CH3CH2CH3* dissociation to CH3CH2CH2* + H* at the (321) surface of molybdenum
functional: RPBE//rev-vdW-DF2
saddle-point energy with respect to the gaseous reactant: 0.85 eV

SiH2Cl2* dissociation to SiH2Cl* + Cl* at the (211) surface of rhodium
functional: RPBE//rev-vdW-DF2
remark: it probably has a faster way to split; the saddle is mainly another motion than the bond's breaking; further bonds break past the saddle
saddle-point energy with respect to the gaseous reactant: 0.19 eV

reaction Ru(PhEt)(chd)* → Ru(cyclo[C(CHCH3)CHCHCHCHCH])(chd)* + H* on Ru(0001) precovered with 5.0 O per nm², 1.59 nm² cell, PhEt: ethylbenzene, chd: 1,3-cyclohexadiene
functional: rev-vdW-DF2
remark: this method missed its lab check on clean surfaces' barriers; any barrier to entering the layer is left out
saddle-point energy with respect to the gaseous reactant: -1.43 eV

MoO2Cl2* → MoO2Cl* + Cl* on Si-terminated tetragonal MoSi2(112) with 16.9 preadsorbed Si atoms/nm², surface cell area 1.24 nm²
functional: rev-vdW-DF2
remark: this method missed its lab check on clean surfaces' barriers; the layer has a lower arrangement that the search missed; the surface itself rearranges; counts from the reactant's rearranged layer
saddle-point energy with respect to the gaseous reactant: -1.97 eV
transition-state energy relative to that on the clean surface, both referenced to the gas phase: 0.80 eV

the reaction N2H4* → NH2NH* + H* on Ir(111) precovered with 7.8 F per nm², 1.03 nm² cell
functional: RPBE//rev-vdW-DF2
remark: the barrier may be too high, as the path starts above the reactants' lowest state; any barrier to entering the layer is left out
saddle-point energy with respect to the gaseous reactant: -0.94 eV